First-principles data

Within RPBE-D3//r²SCAN+rVV10, InMe3 adsorbed on amorphous Si3N4 with 4.3 NH2 and 4.3 NH per nm² (coverage 0.86 per nm², reacted: split into InC2H6 (on N) and CH3 (on Si), 1 In-C bond opened) (remark: not checked against measurements; one small patch, and a learned potential made the glass; the surface is metastable, as it has a lower form; other products may be lower) is found to have a reactive adsorption energy E<sub>ads</sub> vs. gas-phase adsorbate (more negative = stronger binding) of -2.41 eV.

Within scalar-relativistic r²SCAN, the Ti + Se system (two neutral atoms in free space) (classical trajectories on the repulsive branch of the lowest potential curve found, at the stated c.m. energy) (remark: not checked against measurements) is found to have a transport cross section at 100 eV of 3.89 Å², a transport cross section at 300 eV of 2.36 Å², a transport cross section at 1000 eV of 1.18 Å² and a transport cross section at 3000 eV of 0.585 Å².

Within TASK on r²SCAN geometries, Si<sub>3</sub>Ge (P-4m2) doped with gallium to 7.5×10²⁰ cm⁻³ (2.08% of the silicon sites) (ordered alloy, periodic array of neutral dopants, site beside 2 Si and 2 Ge, at the undoped r2SCAN lattice, site symmetry mm2, no spin-orbit coupling) (remark: not checked against measurements; another form is close in energy, and other methods may prefer it) is found to have a valence band maximum relative to the Fermi level in the undoped crystal with the same hole density and a uniform neutralising background of 0.317 eV.

Within DFT (PBEsol), a single copper adatom on Ta(110) whose surface layer is a quarter Co (remark: the added element's arrangement is assumed) is found to have an energy change when the adatom swaps with a surface atom of 0.666 eV.